{"formula": "In₃AlAs₄", "sg": "P-43m, no. 215", "case": "N_As center, ordered alloy", "xc": "DD-RSH-CAM", "shortest N–Al separation, defect charge 0 [angstrom]": 1.92, "Δr(N) from the lattice site, q = 0 [angstrom]": 0.06}
{"formula": "InGaZnO₄ (amorphous)", "case": "nearest metal to an H on metal at an O vacancy holding one H (charge -1; with two electrons trapped on metals)", "xc": "LAK ΔSCF on r2SCAN geometries", "remark": "not checked against measurements; a learned potential made the glass; without the cell's charged background, about 0.2 eV higher per unit of positive charge; most sites may ionize in a larger cell; some sites include a lasting rearrangement of the glass; most sites are probably less stable than at charge +1", "mean shift in Ga 2p core-electron binding energy (ΔCEBE) across 18 sites where the atom is gallium, measured from that element's average in the defect-free film [eV]": -0.18, "lowest Ga 2p chemical shift from the mean gallium binding energy in the defect-free film (18 sites where the atom is gallium) [eV]": -0.51, "ΔBE(Ga 2p) relative to the Ga mean in the defect-free film (max of 18 Ga sites) [eV]": 0.26, "mean Ga 2p binding-energy shift of the 11 sites coordinated by 3 O and 1 H, referenced to the mean for Ga in the defect-free film [eV]": -0.11, "mean Ga 2p binding-energy shift of the 6 sites coordinated by 4 O and 1 H, referenced to the mean for Ga in the defect-free film [eV]": -0.26, "mean shift in In 3d core-electron binding energy (ΔCEBE) across 13 sites where the atom is indium, measured from that element's average in the defect-free film [eV]": -0.18}
{"formula": "the aqueous oxidation of the Si-Si bond of Si(SiH3)F2-SiH3 (a cluster model of silicon) by H2O2", "case": "3 further explicit waters, etchant at 1 mol/L, multistep oxidation", "xc": "ωB97M-V/C-PCM//B3LYP-D4", "remark": "this method missed its lab check", "reactant-complex free energy at 25 °C, referenced to the free reactants [kJ/mol]": 24.2, "first transition-state free energy with respect to infinitely separated reactants (silicon–oxygen bond formation and hydrogen transfer, 25 °C) [kJ/mol]": 42.8, "Gibbs energy of the addition intermediate at 25 °C measured from the isolated reactants [kJ/mol]": 47.7, "Gibbs free energy of TS2 (Si–O formation, Si–Si and O–O cleavage, H transfer) relative to the separated reactants at 25 °C [kJ/mol]": 75.2, "ΔG of the product complex vs. separated reactants (25 °C) [kJ/mol]": -530.1}
{"formula": "non-crystalline In–Ga–Zn oxide with [In]:[Ga]:[Zn] = 2:2:1", "case": "O atom (bonded to 2 In and 1 Ga; 3.46 Å from the defect) at interstitial H (charge -1; as H on metal; nearest metals Ga at 1.6 Å, In at 1.9 Å, Ga at 2.7 Å, Zn at 3.1 Å and Ga at 3.2 Å)", "xc": "HSE06 on r2SCAN geometries", "remark": "such values missed their lab check; a learned potential made the glass; usually not the lowest form at this charge", "¹⁷O quadrupolar coupling constant C_Q [MHz]": 5.04}
{"formula": "SiO₂ on Si(001), model 2", "case": "Si dangling bond (backed by three Si, a model of the Pb1 centre) near the interface, in the silicon, 1.1 Å away from interface 2", "xc": "TASK", "remark": "one site in one model; the same calculation in HSE06 failed its lab check", "spacing of the (q/q−1) and (q+1/q) charge transition levels, U_eff = ε(q/q−1) − ε(q+1/q), at q = 0 [eV]": 1.18}
{"formula": "gaseous ClNO2", "case": "name: nitryl chloride", "xc": "ωB97M-V//ωB97X-D3(BJ)", "O 2p weight in the added electron's orbital for the strongly elongated anion [%]": 56, "N 2p weight in the added electron's orbital for the strongly elongated anion [%]": 22, "N 2s weight in the added electron's orbital for the strongly elongated anion [%]": 14, "share of the extra electron's orbital in the much stretched anion that lies outside the free atoms' occupied shells [%]": 5, "root-mean-square radius of the extra electron's orbital in the much stretched anion [Å]": 1.4}
{"formula": "Al₃Hf", "sg": "I4/mmm, no. 139", "case": "randomly distributed substitutional Hf on Al sites, tetragonal D022, Al-site defect fraction 8%, equivalent to 6.2 in every 100 lattice sites, static atoms, orientationally averaged", "xc": "PBEsol + Kubo-Greenwood", "remark": "not checked against measurements; spin-orbit coupling, which is left out, would probably raise it", "residual (zero-temperature) resistivity [μΩ cm]": 143, "ρ_res/c (c = defect concentration) [μΩ cm per % of sites]": 23}
{"formula": "gaseous GaCl3(CO)⁻", "case": "doublet, anion of: carbonyltrichlorogallium", "xc": "ωB97X-D3(BJ)", "zero-point energy [eV]": 0.273, "lowest harmonic vibrational frequency [1/cm]": 53, "highest harmonic frequency [1/cm]": 1900}
{"formula": "non-crystalline In–Ga–Zn oxide with [In]:[Ga]:[Zn] = 1:3:2", "case": "O atom (bonded to 2 Ga and 1 Zn; to 1 In, 2 Ga and 1 Zn without the defect; 2.48 Å from the defect) at an O vacancy holding two H (charge 0; as two H on metals; the missing O was bonded to 2 In and 1 Ga; nearest metals In at 1.8 Å, Ga at 1.8 Å, In at 2.3 Å, Ga at 3.1 Å and Ga at 3.2 Å)", "xc": "r2SCAN", "remark": "not checked against measurements; a learned potential made the glass; with the core hole its sign may differ", "initial-state ΔBE(O 1s) vs. the O mean in the defect-free film [eV]": 0.58, "O 1s BE shift (initial state only, same atom, defective minus pristine) [eV]": -0.40}
{"formula": "rutile TiO2 with 1 In for Ti and 1 Ta for Ti in 8 formula units", "case": "lowest arrangement found, stress-free, space group P1, the ideal rutile cell's axes a ≤ b", "xc": "PBEsol", "remark": "not checked against measurements; functionals give different space groups; the cell is polar, so this may be a frozen ferroelectric's response; undoped rutile TiO2 comes out much too soft; includes local shifts around the defects", "ionic contribution to the polarization based on formal charges [μC/cm²]": 6.0}
{"formula": "non-crystalline In–Ga–Zn oxide with [In]:[Ga]:[Zn] = 2:1:3", "case": "O atom (bonded to 2 In and 1 Zn; 3.17 Å from the defect) at an O vacancy (charge +2; the missing O was bonded to 2 In and 2 Zn; nearest metals Zn at 2.5 Å, Zn at 2.5 Å, In at 2.5 Å, In at 3.0 Å and Zn at 3.1 Å)", "xc": "HSE06 on r2SCAN geometries", "remark": "such values missed their lab check; a learned potential made the glass", "¹⁷O quadrupolar coupling constant C_Q [MHz]": -5.58}
{"formula": "SiCl₄ adsorbed on Cl-terminated Ge(100)-(2×1) with one Cl per dimer atom", "case": "adsorbed without dissociation, 0.78/nm²", "xc": "r2SCAN+rVV10", "d_min(Cl_ads···Cl_surf), nonbonded [angstrom]": 3.52, "largest change in Si-Cl bond length on adsorption [angstrom]": 0.003}
{"formula": "RhAl", "sg": "Pm-3m", "case": "W on Rh's site at the antiphase boundary on (110), with a shift of 1/2[1-11], after sliding sideways from the ideal structure", "xc": "r2SCAN", "remark": "not checked against measurements; the reference site may not be converged; the guest's magnetic state differs between sites", "ΔE_seg (site adjacent to the fault plane, nearest position, negative = segregation favored) [eV]": 0.005}
{"formula": "boron substituting for a single nickel atom 4.4 Å beneath the nickel-terminated (100) surface of delta-Ni₂Si", "case": "c > a > b cell setting", "xc": "RPBE on rescaled rev-vdW-DF2 geometries", "remark": "the same calculation in rev-vdW-DF2 missed its lab check on pure metals; the clean slab may be magnetic", "B-for-Ni substitutional energy with μ(B) = E(BH₃, gas) − (3/2)E(H₂, gas) and μ(Ni) = E(FM bulk Ni) per atom [eV]": 1.79}
{"formula": "gas-phase dissociative electron attachment e⁻ + TaCl2(NMe2) → TaCl(NMe2) + Cl⁻", "xc": "r2SCAN-D4//ωB97X-D3(BJ)", "remark": "not checked against measurements; a ground state's spin is unsure", "thermodynamic energy threshold E_thr at 0 K [eV]": 1.35}
{"formula": "scission of surface-bound CHCCHCHC into surface-bound CHCCH and CHC on Cu(111)", "xc": "rev-vdW-DF2", "remark": "not checked against measurements", "reaction energy with each species adsorbed separately [eV]": 1.08}
{"formula": "gas-phase dissociative ionization e⁻ + SiMeI3 → SiI3 + CH3⁺ + 2 e⁻", "xc": "B2GP-PLYP-D3(BJ)//ωB97X-D3(BJ)", "remark": "not checked against measurements", "thermodynamic energy threshold E_thr at 0 K [eV]": 13.30}
{"formula": "rutile tin(IV) oxide", "case": "Inᵢ center, at the energy minimum of the migration path", "xc": "HSE06", "remark": "a rival form or path lies close; not checked against measurements", "relaxation volume at charge +3, Fermi level at the top of the valence band [Å3]": 17.8, "relaxation volume in charge state +3 with the Fermi level at the conduction band minimum [Å3]": 44.3}
{"formula": "rutile TiO₂", "case": "pseudomorphic (111) layer, biaxial strain ε_∥ = +3%, Cc", "xc": "HSE06 on r2SCAN+rVV10 geometries", "remark": "not checked against measurements", "theoretical band gap E_g [eV]": 3.51}
{"formula": "Mg and Ge co-doped wurtzite AlN (12.5% and 12.5% of cation sites, respectively)", "case": "σ = 0, single SQS configuration, Al₃₆Mg₆Ge₆N₄₈", "xc": "PBEsol", "remark": "the same calculation in r2SCAN+rVV10 missed its lab check", "ε∞ (E ⊥ c)": 4.77, "ε_zz^∞ (z ∥ c)": 5.02}
{"formula": "a single Ag adatom on W(110)", "case": "unreacted with the surface", "xc": "r2SCAN+rVV10", "remark": "this method missed its lab check", "E_bind vs. free atom (> 0 if bound) [eV]": 3.17}
{"formula": "RuOF2 adsorbed on Ru(0001)", "xc": "rev-vdW-DF2", "remark": "this method missed its lab check; some starts fell apart, so it may be short-lived", "adsorption energy, with more negative values meaning stronger binding [eV]": -4.22, "ΔE_form (ref. Ru(s), HF(g), H₂O(g), H₂(g)) [eV]": 0.21}
{"formula": "Co(0001) with adsorbed N₂O and no other surface species or termination layer", "case": "adsorbed without dissociation, 1.19/nm²", "xc": "rev-vdW-DF2", "remark": "the same calculation in r2SCAN+rVV10 missed its lab check; at best metastable, as a reacted form is lower in r2SCAN+rVV10", "E_ad (negative values indicate attraction to the surface) [eV]": -0.78}
{"formula": "gas-phase reaction Mg(OiPr)2 → Mg(OH)(OiPr) + propene", "xc": "transition-state theory on ωB97M-V//PBE0-D3(BJ)", "remark": "not checked against measurements", "log10[k∞(200 °C)/s⁻¹]": -15.6, "log10[k∞(300 °C)/s⁻¹]": -10.5, "log10[k∞(400 °C)/s⁻¹]": -6.9}
{"formula": "a 3-layer stack of MoS2 in AbA BcB AbA stacking", "case": "sites lettered from the bottom, anions in capitals, doped by two symmetric gates, carriers at 300 K, atoms held fixed", "xc": "LDA", "remark": "not checked against measurements", "carrier fraction in layer 1 (counted from the bottom) at 1×10¹³ cm⁻² electron doping": 0.32, "carrier fraction in layer 2 (counted from the bottom) at 1×10¹³ cm⁻² electron doping": 0.37, "carrier fraction in layer 3 (counted from the bottom) at 1×10¹³ cm⁻² electron doping": 0.32, "carrier fraction in layer 1 (counted from the bottom) at 3×10¹³ cm⁻² electron doping": 0.33, "carrier fraction in layer 2 (counted from the bottom) at 3×10¹³ cm⁻² electron doping": 0.34, "carrier fraction in layer 3 (counted from the bottom) at 3×10¹³ cm⁻² electron doping": 0.33}
{"formula": "the gas-phase dissociative ionization e⁻ + GaH2(OtBu) → GaH2 + OtBu⁺ (rearranged) + 2 e⁻", "xc": "CCSD(T)//ωB97X-D3(BJ)", "remark": "not checked against measurements", "thermodynamic energy threshold E_thr at 0 K [eV]": 10.15}
{"formula": "methylated a-SiO₂ (SiOCH model) with 2.8 Si-CH₃ and 1.4 OH per nm²", "case": "reaction O-H* + RuCp2 → O-Ru(C5H5)* + CpH (RuCp2 = bis(cyclopentadienyl)ruthenium), at a gas pressure of 10 Pa, in a 1.45 nm² simulation cell", "xc": "transition-state theory on rev-vdW-DF2//r2SCAN+rVV10", "remark": "this method missed its lab check on sticking probabilities; a lower path may exist; one patch of a glass that a learned potential made; the slab may have a lower form", "activation energy for reaction out of the adsorbed state from the Arrhenius equation at 250 °C [eV]": 1.88, "log10 of the rate constant from the adsorbed state in s⁻¹ at 250 °C": -5.9, "log k_b (base 10, backward reaction, s⁻¹) at 250 °C": 6.4, "base-10 logarithm of the reactive sticking coefficient, 250 °C": -18.3}
{"formula": "non-crystalline In–Ga–Zn oxide with [In]:[Ga]:[Zn] = 10:1:1", "case": "hydroxyl's O at interstitial H (charge +1)", "xc": "LAK with a full core hole on r2SCAN geometries", "remark": "such values missed their lab check; a learned potential made the glass; some sites aren't minima in HSE06; some sites include a lasting rearrangement of the glass", "O K-edge onset for O bonded to 3 In (σ = 0.25 Mb, 1 eV broadening, calibrated to expt. ZnO peak, avg. of 7 sites) [eV]": 533.30, "centre of gravity of the oxygen K-edge absorption spectrum over 528–548 eV, with 1 eV broadening and calibration to the measured peak of ZnO, averaged across 15 sites [eV]": 539.24, "centre of gravity of the oxygen K-edge X-ray absorption from 528 to 548 eV, with 1 eV broadening and the energy scale set by the measured ZnO peak, smallest of 15 site values [eV]": 538.74, "O K-edge absorption centroid (528–548 eV, 1 eV broadening, calibrated to the measured ZnO peak, maximum over 15 sites) [eV]": 539.82, "1σ(E_centroid) for O K-edge XAS over 15 sites [eV]": 0.33, "spectral center of mass of the oxygen K-edge XAS within 528–548 eV, after 1 eV broadening and alignment to the measured ZnO peak, mean over the 4 oxygen sites 2-fold coordinated by indium [eV]": 539.31}
{"formula": "gaseous SeMe(SH)", "case": "name: methyl(sulfanyl)selenium", "xc": "ωB97X-D3(BJ)", "zero-point energy [eV]": 1.297, "lowest harmonic vibrational frequency [1/cm]": 147, "highest harmonic frequency [1/cm]": 3197}
{"formula": "a-Ga-Zn-O (cation ratio Ga:Zn = 1:5)", "case": "Zn atom (neighbours O at 1.89, 1.91 and 1.92 Å; H at 1.83 Å; nearest metal Zn at 2.69 Å; 1.83 Å from the defect) at interstitial H (charge 0; as H on metal; nearest metals Zn at 1.8 Å, Zn at 1.8 Å, Zn at 2.6 Å, Zn at 2.7 Å and Zn at 3.1 Å)", "xc": "r2SCAN", "remark": "a learned potential made the glass; the structure isn't a minimum in HSE06; the isotropic part lacks core polarization; this form is never the stable one in HSE06", "A_iso(⁶⁷Zn) [MHz]": -33.0, "zinc-67 principal hyperfine parameter A of smallest magnitude [MHz]": -19.9, "zinc-67 principal hyperfine parameter A of intermediate magnitude [MHz]": -37.4, "principal ⁶⁷Zn hyperfine coupling constant of largest magnitude [MHz]": -41.9}
{"formula": "SiMe2Cl2 adsorbed on hydroxylated monoclinic HfO2(-111), with 2.3 terminal OH and 2.3 bridging OH per nm²", "case": "coverage 0.76 per nm², reacted: split into SiC2H6Cl (on Hf and O) and Cl (on Hf), 1 Si-Cl bond opened", "xc": "ωB97M-V//r2SCAN+rVV10", "remark": "not checked against measurements; other products may be lower", "adsorption energy with surface reaction, referenced to the gas-phase molecule (exothermic negative) [eV]": -2.35}
{"formula": "Ca and Ti co-doped wurtzite Al₀.₆₇Sc₀.₃₃N (2.08% and 2.08% of cation sites, respectively)", "case": "σ = 0, single SQS configuration, Al₃₀Sc₁₆TiCaN₄₈", "xc": "r2SCAN+rVV10", "average Bader charge of Al [e]": 2.49, "average Bader charge of Sc [e]": 1.88, "average Bader charge of Ca [e]": 1.42, "average Bader charge of Ti [e]": 2.04, "average Bader charge of N [e]": -2.26}